DFT results

r2SCAN run on Si₂Ge≡Ge• centre near the SiO2/relaxed Si0.5Ge0.5(001) interface, 1.4 Å into the Si0.5Ge0.5 from interface 1, total charge +1, reaction: Ge-H → bare Ge + H in a nearby bond (remark: one path at one site in one model; only H's modes are counted; the same calculation in HSE06 missed its lab check) finished: ZPE correction to E_a,fwd with ordinary hydrogen (protium) = -0.070 eV, change in forward barrier height due to zero-point energy, deuterated = -0.050 eV, zero-point correction to the reverse barrier with hydrogen = -0.055 eV, zero-point energy correction to the reverse barrier for deuterium = -0.039 eV, zero-point energy correction to the reaction energy, with hydrogen = -0.015 eV, zero-point energy contribution to ΔE of reaction, with deuterium = -0.011 eV
r2SCAN run on hexagonal GeO2, Mg(Ge), total magnetization 4 μB (charge +2) and 3 μB (charge +1), defect in a metastable atomic configuration at charges +2 and +1 (remark: the same atoms are lower as another defect; one charge would lose its carrier to a band; this method missed its lab check) finished: (2+/+) level relative to the valence band maximum = -0.40 eV, (2+/+) level's depth below the conduction band minimum = 4.62 eV
HSE06 run on hexagonal BN, C(N)-V(N) complex, at the measured lattice, charge +1, spin 1/2, about Cs symmetry, nucleus: B with 2 N at 1.43 to 1.44 Å and 1 C at 1.51 Å, 1.51 Å from the atom with the most spin (remark: in a test radical the isotropic part was over 25% off the all-electron value) finished: ¹¹B Fermi contact term A_iso = -20.2 MHz, dipolar hyperfine coupling T of ¹¹B (A∥ = a_iso + 2T) = -1.76 MHz
HSE06 run on missing O atom with N added, near the boundary of amorphous HfO2 on amorphous In3GaZn2O8, within non-crystalline In3GaZn2O8, 0.5 Å from interface no. 1 (remark: one site in one model; the passivant doesn't stay bonded at the defect) finished: total spin moment in charge state +5 = 0.00 μ_B, minimum bond length at the N atom (N–O bond), charge state +5 = 1.229 angstrom, partial charge of the nitrogen atom from intrinsic atomic orbitals, charge state +5 = 0.32 e
r²SCAN+rVV10//rev-vdW-DF2 run on CH3O adsorbed on Rh(211) precovered with 1.7 (EtCp) per nm², 1.78 nm² cell (remark: the same calculation in rev-vdW-DF2 missed its lab check on clean surfaces; the slab's lower magnetic state isn't used) finished: E_f [CH4(g)/H2O(g)/H2(g) reference] = 0.38 eV
r²SCAN on HSE06 geometries run on 4H-SiC (P63mc), F on C's site next to P on C's site, 4H polytype, charge +1, spin 1/2, on the quasi-cubic site of C and the quasi-cubic site of C, about C1 symmetry, nucleus: C with 4 Si at 1.87 to 1.89 Å, 4.98 Å from the atom with the most spin finished: Voronoi atomic spin population ρ = 0.028 electrons
PBEsol run on O-deficient, Mg-doped monoclinic HfO2 (P21/c), 6.25% of cation sites holding Mg and 3.12% of O sites empty for charge neutrality, in-plane cell vectors of the polar phase's (111) plane scaled by -2% biaxial strain, own orientation of lowest energy, one special quasi-random Hf30Mg2O62 cell (remark: not checked against measurements; the monoclinic phase is strongly distorted) finished: orientationally averaged static dielectric constant, clamped cell = 20.6, low-frequency clamped dielectric constant normal to the film, long axis at about 55° and twofold axis at about 55° to the normal, normal within its acute angle = 20.3, average ion-clamped dielectric constant ε_∞ = 4.83, smallest principal value of ε_r^S (static) = 16.3, intermediate principal static κ at fixed strain = 20.4, greatest principal value of the static relative permittivity tensor at zero strain change = 25.1
r2SCAN run on β-Ga2O3, In(Ga)-O(i) complex, charge state -2, O site with 3 Ga neighbours at 1.84–1.94 Å and Ga site with 6 O neighbours at 1.94–2.07 Å (remark: such values missed their lab check) finished: oxygen 1s initial-state core-level shift (CLS) in binding energy with respect to the pristine crystal, for the one atom with the lower value among 2 inequivalent types 1.3 Å from the center of the defect = -2.16 eV, initial-state chemical shift of the oxygen 1s binding energy, referenced to the perfect lattice, for the atom with the higher value of 2 distinct kinds lying 1.3 Å from the centre of the defect = -1.63 eV, defect-induced change in the 1s binding energy of one oxygen atom 2.6 Å from the center of the defect (initial-state model, relative to the perfect crystal) = -0.73 eV, oxygen 1s initial-state core-level shift (CLS) in binding energy with respect to the pristine crystal, for the one atom with the lower value among 2 inequivalent types 2.7 Å from the center of the defect = -1.22 eV, initial-state chemical shift of the oxygen 1s binding energy, referenced to the perfect lattice, for the atom with the higher value of 2 distinct kinds lying 2.7 Å from the centre of the defect = -1.09 eV, defect-induced change in the 1s binding energy of one oxygen atom 2.8 Å from the center of the defect (initial-state model, relative to the perfect crystal) = -0.84 eV
LDA run on antiparallel bilayer of CdI2-type ZnCl2 on PtS2 sliding from AbC AcB to AbC BaC stacking, site letters run upward, cations lowercase and anions uppercase, layers constrained to equal in-plane lattice constants (remark: not checked against measurements) finished: unit cell length a = 3.499 angstrom, change in electrostatic potential difference across the slab (vacuum above minus vacuum below) = -106.2 mV, switchable 2D polarization (half the absolute change in out-of-plane dipole moment per unit area) = 0.470 pC/m, interlayer sliding barrier, starting from the AbC BaC stacking = 12.28 meV per unit cell, sliding barrier per unit area out of AbC BaC stacking = 1.159 meV/Å^2, interlayer sliding barrier, starting from the AbC AcB stacking = 11.97 meV per unit cell
r2SCAN run on wurtzite AlN (P63mc), O(N)-Zr(Al) complex, lowest-energy configuration for each charge state (remark: the spin is unsure; not checked against measurements) finished: (+/0) level relative to the valence band maximum = 3.78 eV, ∂(ε(+1/0) − E_VBM)/∂P = 6 meV/GPa, linear pressure coefficient of E_CBM − ε(+1/0) = 36 meV/GPa
r²SCAN+rVV10 run on initially clean Cu2O(111) with 7.3 adsorbed HBr molecules per nm², A = 1.24 nm² per surface cell (remark: a rebuilt layer, which a real surface needn't reach; from a provisional projection) finished: initial mean ICOHP of the Cu–O back bonds that survive modification, for surface Cu that ends up lifted and bonded to 3 added Br = -3.28 eV, ⟨ICOHP⟩ of intact Cu–O back bonds after modification (lifted surface Cu carrying 3 added Br) = -1.33 eV
HSE06 ΔSCF on r²SCAN+rVV10 geometries run on hydroxyl-covered monoclinic HfO2(001) with a bridging OH density of 7.6 × 10¹⁴ cm⁻², Cl atom (in AlCl2; bonded to Al, and to Hf of the surface; accepting an H bond from O) of the adsorbed product of the step O-H* + AlCl3 → O-AlCl2* + HCl, surface concentration Γ = 0.95 nm⁻² (remark: its lab check passed, but had no case like this; the product may have lower forms) finished: Cl 2p3/2 BE (vs. E_vac of the adsorbate-free surface, one-point calibration to experiment) = 203.78 eV
r2SCAN run on added Sb atom in a-Ta39Al14N47, initially placed in the largest voids and relaxed, averaged over sites (remark: not checked against measurements; a learned potential made the glass) finished: heat of solution relative to bulk Sb = 2.57 eV
r2SCAN run on amorphous In-Ga oxide (In:Ga = 1:1), O atom (neighbours Ga at 1.86 Å (which has 4 O), In at 2.19 Å (5 O), In at 2.21 Å (6 O), In at 2.45 Å (6 O); 2.72 Å from the defect) at interstitial H (charge -1; as H on metal; nearest metals In at 1.8 Å, In at 2.1 Å, In at 3.1 Å, Ga at 3.3 Å and Ga at 3.3 Å) (remark: such values missed their lab check; a learned potential made the glass; usually not the lowest form at this charge; includes a lasting rearrangement of the glass) finished: ¹⁷O quadrupole coupling C_Q (eQV_zz/h) = -3.80 MHz, quadrupole asymmetry parameter η = 0.49
r²SCAN+rVV10 on rescaled rev-vdW-DF2 geometries run on diffusion of subsurface O toward the Al/Co-terminated CoAl(110) surface, least strongly bound atom of the O adlayer (4.4 nm⁻², 3 per cell), from its lowest-energy site within 2.15 Å below the surface to its lowest-energy adsorption site, other adatoms remaining on the surface (remark: not checked against measurements; the slab may have a lower magnetic state; a lower route may have been missed; the saddle leads to a state with another adatom moved) finished: overall activation energy (no ZPE) = 0.69 eV
PBEsol ΔSCF on r²SCAN+rVV10 geometries run on pristine molybdenum (110) substrate, C atom (bonded to 3 H and Si; one of 3 alike) of intact adsorbed SiMe3F, surface concentration Γ = 0.89 nm⁻² (remark: its lab check passed, but had no case like this; at best metastable, as a reacted form is lower; the hole is probably overscreened in this small cell) finished: C 1s binding energy (referenced to the Fermi level, calibrated to one measured line) = 284.45 eV
harmonic transition-state theory on RPBE//rev-vdW-DF2 run on the reaction Ir(MeCp)(chd)* → Ir(cyclo[C(CH2)CHCHCHCH])(chd)* + H* on Ir(211) precovered with 7.7 CO per nm², 1.82 nm² cell, chd: 1,3-cyclohexadiene (remark: an adsorbate's ring lies on the surface, and has nearly left its metal; may be too fast, as any rise to the separated fragments isn't counted; the reactant is unbound in this method, so this means little) finished: log₁₀ of the forward rate constant k_f (s⁻¹) at 200 °C = 6.6, log₁₀ of the forward rate constant k_f (s⁻¹) at 300 °C = 7.7, log₁₀ of the forward rate constant k_f (s⁻¹) at 400 °C = 8.4
r²SCAN with semicore states run on a-GaZnO (Ga:Zn = 1:2), Ga atom (bonded to 4 O at 1.80 to 1.88 Å) (the 3rd highest in coupling of 3 such), pristine, quenched model 4 (remark: such values missed their lab check; a learned potential made the glass) finished: ⁷¹Ga quadrupole coupling constant (C_Q) = -12.2 MHz
HSE06 on r²SCAN geometries run on an extra Ir atom in amorphous HfAl2O5, mean over cells' lowest sites (remark: not checked against measurements; a learned potential made the glass) finished: (3+/2+) level relative to the valence band maximum = 1.71 eV, (2+/+) level relative to the valence band maximum = 2.44 eV, (+/-) level relative to the valence band maximum = 3.97 eV
r²SCAN with HSE06 band edges run on Ta3N5 (Cmcm), Cd on Ta's site, on the 8f site with 6 N neighbours at a mean 2.09 Å, with chemical potentials relative to the elements of 0 eV for Cd and -1.68 eV for Ta (remark: not checked against measurements) finished: defect formation energy of the +3 charge state for E_F at the valence band edge = 3.13 eV, defect formation energy of the +2 charge state for E_F at the valence band edge = 4.39 eV, defect formation energy of the +1 charge state for E_F at the valence band edge = 5.11 eV, defect formation energy of the 0 charge state for E_F at the valence band edge = 6.09 eV, defect formation energy of the -2 charge state for E_F at the valence band edge = 8.56 eV, defect formation energy of the -3 charge state for E_F at the valence band edge = 9.47 eV
r2SCAN run on GaSb (F-43m) with Ca on 3.12% of the Ga sites (5.5×10²⁰ cm⁻³), periodic array of neutral dopants, at the undoped r2SCAN+rVV10 lattice, lowest competing form, site symmetry -43m (remark: not checked against measurements) finished: ΔE relative to the most stable form with 3m site symmetry = 0.24 eV, avg. NN bond length at the Ca atom = 2.922 angstrom, displacement Δr of Ca relative to the host lattice site = 0.00 angstrom
PBEsol run on InP (F-43m), ordered alloy with Te on 1 of 8 P sites, neutral In8P7Te cell of symmetry F-43m, in tension along [111], other stresses relaxed finished: true stress σ at a tensile strain of 1% = 0.57 GPa, true stress σ at a tensile strain of 2.5% = 1.60 GPa, true stress σ at a tensile strain of 5% = 3.42 GPa, true stress σ at a tensile strain of 7.5% = 5.29 GPa, true stress σ at a tensile strain of 10% = 7.01 GPa, true stress σ at a tensile strain of 12.5% = 8.46 GPa
harmonic transition-state theory on RPBE//rev-vdW-DF2 run on dissociation of adsorbed H2 into 2 H adatoms on Si-terminated tetragonal WSi2(112) at an initial H coverage of 9.6 nm⁻², lateral cell area: 1.24 nm² (remark: the layer rearranges into a higher form than its reference, and a lower one may exist) finished: log10 of the backward rate constant in site⁻¹ s⁻¹ at 300 °C and unit coverages = 2.8
LDA run on antiparallel heterostructure with CdI2-type ZnBr2 as the upper layer and HfSe2 as the lower layer, AbC AcB stacked, site letters run upward, cations lowercase and anions uppercase, layers constrained to equal in-plane lattice constants (remark: not checked against measurements) finished: perpendicular distance between facing atomic planes of neighbouring layers = 3.025 angstrom, electrostatic potential difference (vacuum above minus vacuum below) = 168.1 mV, interlayer shear frequency ω_S in the rigid-layer model = 15.1 cm⁻¹, ω_LBM (rigid layers) = 29.7 cm⁻¹